Simulation summary

At the r2SCAN+rVV10 level, an N atom (bonded to 2 H and C, and to Ir of the surface; donating 2 H bonds to O) of intact adsorbed MeNH2 on 0.25 ML O(fcc)/Ir(111)-(2×2) (coverage 0.98 per nm²) shows a bond distance R(N–H) of 1.02 Å, a bond distance R(N–C) of 1.48 Å, an interatomic distance of the N-Ir bond (adsorbate to substrate) of 2.15 Å, a shortest donated H···O hydrogen-bond length of 2.29 Å and a vertical distance above the highest heavy atom of the adsorbate-free surface of 1.0 Å. At the r2SCAN+rVV10 level, a surface N atom (bonded to H and 3 Ti, and to Ti of the adsorbate; donating an H bond to I; 0.1 Å above the adsorbate-free surface's top heavy atom; one of 2 alike) beside the adsorbed product of the step N-H* + TiI4 → N-TiI3* + HI on TiN(111), with a full layer of NH in the places of the next N (coverage 1.08 per nm²) (remark: an idealized termination; the product may have lower forms) shows a bond distance R(N–H) of 1.03 Å, a shortest N–Ti bond length of 2.08 Å, a longest N–Ti bond length of 2.16 Å, a d(N–Ti_ads) of 2.16 Å and a H-to-acceptor separation in the H bond donated to iodine of 2.72 Å. At the r2SCAN+rVV10 level, an N atom (in H3N2; bonded to H and N, and to 2 Cu of the surface) of the adsorbed product of the step N2H4 → NHNH2* + H* (N2H4 dissociates at a bond to H) on clean Cu(111) surface (coverage 1.14 per nm²) (remark: the product may have lower forms) shows a bond distance R(N–H) of 1.02 Å, a length of the N–N bond of 1.45 Å, a shortest adsorbate–surface N–Cu distance of 1.95 Å, a length of the longest bond from nitrogen to surface copper of 2.01 Å and a vertical distance above the highest heavy atom of the adsorbate-free surface of 1.6 Å. According to r2SCAN+rVV10, an N atom (in NH2; bonded to 2 H, and to 2 Ni of the surface; one of 2 alike) of the adsorbed product of the step N2H4 → NH2* + NH2* (N2H4 dissociates at its N-N bond) on clean Ni(111) surface (coverage 1.20 per nm²) (remark: the product may have lower forms) has a bond distance R(N–H) of 1.02 Å, an interatomic distance of the N-Ni bond (adsorbate to substrate) of 1.93 Å and a vertical distance above the highest heavy atom of the adsorbate-free surface of 1.6 Å. At the r2SCAN+rVV10 level, a surface N atom (bonded to 2 H, O and Hf; donating an H bond to O; 0.1 Å above the adsorbate-free surface's top heavy atom) beside reacted XeF2 (split into Xe (with no bond to the surface) and 2 × F (on Hf)) on aminated m-HfO₂(001) surface with bridging NH₂ and bridging OH coverages of 3.8 and 3.8 nm⁻², respectively (coverage 0.95 per nm²) (remark: the surface is metastable, as it has a lower form; other products may be lower) shows a bond distance R(N–H) of 1.02 Å, a bond distance R(N–O) of 1.44 Å, a bond distance R(N–Hf) of 2.35 Å and a H-to-acceptor separation in the H bond donated to oxygen of 2.23 Å. According to r2SCAN+rVV10, a surface N atom (bonded to H and 3 Si; donating an H bond to O; 2.0 Å below the adsorbate-free surface's top heavy atom) beside intact adsorbed HfI4 on amorphous Si₂N₂O terminated with 1.7 NH₂, 3.4 OH and 3.4 NH per nm² (coverage 0.85 per nm²) (remark: one small patch, and a learned potential made the glass; the surface is metastable, as it has a lower form; a bond of the surface opens) has a bond distance R(N–H) of 1.04 Å, a shortest N–Si bond length of 1.83 Å, a longest N–Si bond length of 1.89 Å and a H-to-acceptor separation in the H bond donated to oxygen of 1.88 Å. According to r2SCAN+rVV10, a surface N atom (bonded to H and Si, and to Zr of the adsorbate; accepting an H bond from N, donating an H bond to N; 0.1 Å above the adsorbate-free surface's top heavy atom) beside the adsorbed product of the step N-H* + Zr(NEtMe)4 → N-Zr(NEtMe)3* + HNEtMe on (0001) face of beta-Si₃N₄ bearing 6.0 NH₂ and 6.0 NH species per square nanometre (coverage 0.67 per nm²) (remark: the product may have lower forms) has a bond distance R(N–H) of 1.01 Å, a bond distance R(N–Si) of 1.71 Å, a d(N–Zr_ads) of 2.13 Å, a r(H···A) as hydrogen-bond acceptor from N–H of 2.25 Å and a H-to-acceptor separation in the H bond donated to nitrogen of 2.33 Å.